First-principles data

When *MoHF₄ + *H → *MoF₄ + *H₂ on Mo(110) is calculated with harmonic transition-state theory on RPBE//rev-vdW-DF2 (remark: only an estimate, as no saddle converged), the log10(kf/s⁻¹) at 200 °C, per site at unit coverages is -9.1, the log10(kf/s⁻¹) at 300 °C, per site at unit coverages is -5.3, the log10(kf/s⁻¹) at 400 °C, per site at unit coverages is -2.7 and the log10 of the reverse reaction rate per site in s⁻¹ at unit coverages and 300 °C is -0.9.